DFT results

crystal & space group & system & functional & calculated Eg [eV] \\
\hline
Ba2NiZn & R3m & (11-20) surface, 8.7 Å film & WC & 0.00 \\
Cs3RbBr4F4 & Amm2 & - & LAK & 3.17 \\